First-principles data

| crystal | system | functional | remark | result |
|---|---|---|---|---|
| cobalt cluster (n = 6) on a bare TiC(100) substrate | lowest heaped or upright form | r2SCAN+rVV10 | - | shortest Co-Co distance within the cluster 2.26 Å; shortest distance to a surface C atom 1.85 Å; net Bader charge on the cluster 0.54 e; net Hirshfeld spin moment on the cluster 11.5 μB; adhesion energy against the free cluster frozen in this shape (positive if bound) 11.15 eV |
| cobalt cluster (n = 3) on a bare GaN(10-10) substrate | lowest heaped or upright form | r2SCAN+rVV10 | - | shortest Co-Co distance within the cluster 2.16 Å; shortest distance to a surface N atom 1.89 Å; net Bader charge on the cluster 0.42 e; net Hirshfeld spin moment on the cluster 6.9 μB; adhesion energy against the free cluster frozen in this shape (positive if bound) 4.00 eV |
| Co_5/θ-TaN(0001):NH (1 ML, on the next N sites) | lowest heaped or upright form | GGA-PBEsol | an idealized termination | shortest Co-Co distance within the cluster 2.04 Å; shortest distance to a surface N atom 1.89 Å; net Bader charge on the cluster 0.82 e; net Hirshfeld spin moment on the cluster 5.3 μB; adhesion energy against the free cluster frozen in this shape (positive if bound) 6.25 eV |
| a 4-atom Co cluster on Ru(0001), with a quarter layer of O in hcp hollows (2×2) | lowest heaped or upright form | r2SCAN+rVV10 | the slab's magnetism may be an artefact | shortest Co-Co distance within the cluster 2.29 Å; shortest distance to a surface O atom 1.92 Å; net Bader charge on the cluster 1.21 e; net Hirshfeld spin moment on the cluster 8.4 μB; adhesion energy against the free cluster frozen in this shape (positive if bound) 8.27 eV |
| a 5-atom Co cluster on Rh(111) | lowest heaped or upright form | GGA-PBEsol | - | shortest Co-Co distance within the cluster 2.28 Å; shortest distance to a surface Rh atom 2.37 Å; net Bader charge on the cluster 0.82 e; net Hirshfeld spin moment on the cluster 10.1 μB; adhesion energy against the free cluster frozen in this shape (positive if bound) 10.49 eV |
| cobalt cluster (n = 6) on a bare MgO(100) substrate | lowest flat-lying form | r2SCAN+rVV10 | the flat form isn't level | shortest Co-Co distance within the cluster 2.23 Å; shortest distance to a surface O atom 1.97 Å; net Bader charge on the cluster -0.36 e; net Hirshfeld spin moment on the cluster 12.2 μB; adhesion energy against the free cluster frozen in this shape (positive if bound) 4.43 eV |
| a 2-atom Co cluster on TiN(111), with a full layer of O in the places of the next N | lowest flat-lying form | r2SCAN+rVV10 | its magnetic state differs between methods; an idealized termination | shortest Co-Co distance within the cluster 3.19 Å; shortest distance to a surface O atom 1.93 Å; net Bader charge on the cluster 1.77 e; net Hirshfeld spin moment on the cluster 0.0 μB; adhesion energy against the free cluster frozen in this shape (positive if bound) 4.46 eV |
| a 3-atom Co cluster on Cu(111) | lowest flat-lying form | r2SCAN+rVV10 | - | shortest Co-Co distance within the cluster 2.38 Å; shortest distance to a surface Cu atom 2.36 Å; net Bader charge on the cluster 0.39 e; net Hirshfeld spin moment on the cluster 6.3 μB; adhesion energy against the free cluster frozen in this shape (positive if bound) 6.19 eV |
| cluster of 2 Co atoms on α-cristobalite SiO2(101) with 4.9 surface F per nm² | lowest heaped or upright form | r2SCAN+rVV10 | - | shortest Co-Co distance within the cluster 2.16 Å; shortest distance to a surface O atom 2.20 Å; net Bader charge on the cluster 0.11 e; net Hirshfeld spin moment on the cluster 4.0 μB; adhesion energy against the free cluster frozen in this shape (positive if bound) 0.55 eV |
| 3-atom cobalt cluster supported on bare β-Mo2N(001) | lowest flat-lying form | GGA-PBEsol | its magnetic state differs between methods | shortest Co-Co distance within the cluster 2.41 Å; shortest distance to a surface N atom 1.74 Å; net Bader charge on the cluster -0.82 e; net Hirshfeld spin moment on the cluster 1.5 μB; adhesion energy against the free cluster frozen in this shape (positive if bound) 10.08 eV |
| Co_6 on graphene | lowest heaped or upright form | r2SCAN+rVV10 | - | shortest Co-Co distance within the cluster 2.26 Å; shortest distance to a surface C atom 2.11 Å; net Bader charge on the cluster 0.89 e; net Hirshfeld spin moment on the cluster 12.7 μB; adhesion energy against the free cluster frozen in this shape (positive if bound) 1.39 eV |
| a 3-atom Co cluster on bare RuO2(110) | lowest flat-lying form | GGA-PBEsol | the slab's magnetism may be an artefact | shortest Co-Co distance within the cluster 2.16 Å; shortest distance to a surface O atom 1.85 Å; net Bader charge on the cluster 1.57 e; net Hirshfeld spin moment on the cluster 6.1 μB; adhesion energy against the free cluster frozen in this shape (positive if bound) 8.07 eV |
| cluster of 5 Co atoms on Mo(110) | lowest heaped or upright form | r2SCAN+rVV10 | - | shortest Co-Co distance within the cluster 2.30 Å; shortest distance to a surface Mo atom 2.40 Å; net Bader charge on the cluster -0.82 e; net Hirshfeld spin moment on the cluster 9.2 μB; adhesion energy against the free cluster frozen in this shape (positive if bound) 11.96 eV |